{"compound": "NdFe4P12", "space_group": "Im-3", "method": "r²SCAN+rVV10", "formation energy [eV per atom]": -0.6}
{"compound": "tetragonal Mo₂CaO₄", "space_group": "I4̄m2", "method": "DFT-HSE06", "calculated band gap [eV]": 1.8}
{"compound": "cubic Ti₇HfN₈", "space_group": "Fm3̄m", "system": "neutral N vacancy, N-rich", "method": "DFT-r2SCAN", "formation energy [eV]": 2.9}
{"compound": "tetragonal Al₈Fe₄Ca", "space_group": "I4/mmm", "system": "(100) surface plane", "method": "DFT-r2SCAN", "surface energy [J/m²]": 1.5}
{"compound": "orthorhombic HgAcCsTe₃", "space_group": "Cmcm", "method": "r²SCAN+rVV10", "formation energy [eV per atom]": -1.3}
{"compound": "orthorhombic Mg₇CuCa₂₄O₃₂", "space_group": "Fmmm", "method": "r²SCAN0", "density [g/cm³]": 3.53, "energy above competing phases [meV/atom]": 95}
{"compound": "α-Al₂O₃", "method": "G0W0 with the Bethe-Salpeter equation (from r²SCAN)", "calculated optical gap by G0W0 and the Bethe-Salpeter equation [eV]": 9.16, "energy of the lowest direct exciton by G0W0 and the Bethe-Salpeter equation [eV]": 9.16, "calculated binding energy of the exciton that the optical gap counts [eV]": 0.48, "lab value": "band gap = 9.25 eV (sapphire)"}
{"compound": "orthorhombic Ru₂ZrHfH₆", "space_group": "Amm2", "method": "DFT-r2SCAN", "net magnetic moment [μB per atom]": 0.0}
{"compound": "wurtzite-derived Mg2SbN3", "space_group": "Cmc21", "method": "a search for surface states (r²SCAN)", "calculated semilocal surface band gap [eV]": 2.01}
{"compound": "Sr2NiWO6", "space_group": "I4/m", "method": "DFT-r2SCAN", "bulk modulus [GPa]": 155}
{"compound": "tetragonal IrNi₂Sc₃", "space_group": "P4/mmm", "system": "(103) surface plane, no spin", "method": "r²SCAN+rVV10", "work function [eV]": 3.9}
{"compound": "rhombohedral ZrCaN₂", "space_group": "R3̄m", "system": "neutral N vacancy", "method": "DFT-r2SCAN", "change of the net moment by a vacancy [μB]": 0.00}
{"compound": "orthorhombic MoNb₂Hf", "space_group": "Immm", "method": "DFT-r2SCAN", "shear modulus [GPa]": 56, "Young's modulus [GPa]": 152}
{"compound": "triclinic Ta₃Bi₇O₁₈", "space_group": "P1", "system": "H interstitial defect", "method": "derived from HSE06, and from the study of a defect (r²SCAN, against HSE06's band edges)", "formation energy of H⁺ at hydrogen's donor level [eV]": 1.32}
{"compound": "tetragonal SnGa₂Te", "space_group": "I4̄2d", "method": "DFT (LDA)", "bulk modulus [GPa]": 47}
{"compound": "Zr3GaC", "space_group": "Cmcm", "method": "DFT-PBEsol", "volume [Å³ per atom]": 17}
{"compound": "orthorhombic Ag₂S", "space_group": "Cmcm", "method": "DFT-HSE06", "net magnetic moment [μB per atom]": 0.0}
{"compound": "monoclinic Nb₂Sn₂O₇", "space_group": "C2/m", "system": "(010) surface plane", "method": "DFT-r2SCAN", "ionization potential [eV]": 5.4}
{"compound": "monoclinic YSr₂SbO₆", "space_group": "P2₁/c", "system": "(111) surface plane", "method": "DFT-r2SCAN", "surface energy [J/m²]": 1.3}
{"compound": "ZrTiO4", "space_group": "P21212", "system": "interstitial Fe", "method": "r²SCAN, against HSE06's band edges", "defect's deepest level, from the nearer band edge [eV]": 1.93}
{"compound": "rhombohedral AlScCO", "space_group": "R3̄m", "method": "r²SCAN+rVV10", "calculated band gap [eV]": 0.6}
{"compound": "monoclinic Ag₃Pd₆Te", "space_group": "P2₁/m", "method": "DFT-PBEsol", "net magnetic moment [μB per atom]": 0.0}
{"compound": "orthorhombic perovskite NbSrO₃", "system": "B interstitial defect", "method": "DFT-r2SCAN", "remark": "with one O atom pushed out of its site", "binding energy of one added B atom [eV]": -3.10, "volume that one added B atom takes up [Å³]": 10.2}
{"compound": "monoclinic Y₆SbS₄", "space_group": "C2/m", "method": "DFT-r2SCAN", "density [g/cm³]": 4.89, "energy above competing phases [meV/atom]": 45, "cohesive energy [eV/atom]": 5.43, "states at Fermi level [per eV per atom]": 0.40}
{"compound": "cubic ZrHf₃N₃", "space_group": "I4̄3m", "system": "(100) surface plane", "method": "DFT-r2SCAN", "surface energy [J/m²]": 1.6}
{"compound": "cubic Sr₃Ba", "space_group": "Pm3̄m", "method": "DFT-PBEsol", "net magnetic moment [μB per atom]": 0.0}
{"compound": "Cu2CdSnTeS3", "space_group": "Cm", "method": "DFT-r2SCAN", "density [g/cm³]": 5.21, "energy above competing phases [meV/atom]": 39, "cohesive energy [eV/atom]": 3.33}
{"compound": "hexagonal CdPtZr", "space_group": "P6₃/mmc", "method": "DFT-r2SCAN", "net magnetic moment [μB per atom]": 0.0}
{"compound": "monoclinic SnPb₂Ca₅Br₁₆", "space_group": "Cm", "method": "HSEsol", "net magnetic moment [μB per atom]": 0.0}
{"compound": "cubic CoTcTi₂", "space_group": "Fm3̄m", "method": "DFT-r2SCAN", "volume [Å³ per atom]": 14}
{"compound": "Sc4AuGa3", "space_group": "Pm", "method": "r²SCAN+rVV10", "formation energy [eV per atom]": -0.7}
{"compound": "orthorhombic ReW₂Ti", "space_group": "Immm", "system": "(112) surface plane", "method": "RPA, on RPBE's structures", "adsorption energy of CO in the RPA [eV]": -2.03}